At the r²SCAN level, substitutional phosphorus on the nitrogen site neighboring fluorine at an interstitial site in wurtzite gallium nitride (charge +3, C1 symmetry) (remark: the structure may be metastable in r2SCAN) shows a bond length P-N (the shortest at the defect) of 1.708 Å, a bond length F-Ga (the shortest at the defect) of 1.929 Å and a net spin moment of 0 μB.